First-principles data

| compound | system | functional | remark | result |
|---|---|---|---|---|
| amorphous SiO₂ with 4.1×10¹⁴ OH/cm² | reaction O-H* + O-SiF3* → (O)2SiF2* + HF (later ligand exchange; following O-H* + SiF4 → O-SiF3* + HF; the grafted Si is bonded to one O of the surface), A = 1.45 nm² per surface cell | transition-state theory on RPBE//r2SCAN+rVV10 | r2SCAN+rVV10 missed its lab check on barriers; a higher saddle may lie on the way; one patch of a glass that a learned potential made | log10 k (k in s⁻¹) at 100 °C -4.3; log10 k (k in s⁻¹) at 200 °C -1.1; log10 k (k in s⁻¹) at 300 °C 0.9; log10 k (k in s⁻¹) at 400 °C 2.4 |
| β-Si₃N₄(0001) bearing 6.0 NH₂ groups and 6.0 NH groups per nm² | reaction N-WCl4* + N2H4 → N-WCl3(NHNH2)* + HCl (co-reactant's ligand exchange; following N-H* + WCl5 → N-WCl4* + HCl; the grafted W is bonded to one N of the surface; one surface proton has also moved), A = 1.50 nm² per surface cell | transition-state theory on rev-vdW-DF2//r2SCAN+rVV10 | r2SCAN+rVV10 missed its lab check on barriers; a lower path may exist; the products lie above the transition state | log10 of the rate constant in s⁻¹ from the adsorbed state at 400 °C 6.1 |